Q: What does GGA-PBEsol give for Sr₃MgOs₂Si₃ (P4/nmm)?
A: The net magnetization is 0.00 Bohr magnetons per atom.